| Crystal | Symmetry | Theory | Mean atomic volume [A^3/atom] |
|---|---|---|---|
| SnSSe | P6₃mc, hexagonal | PBE+D3(BJ) | 23.9 |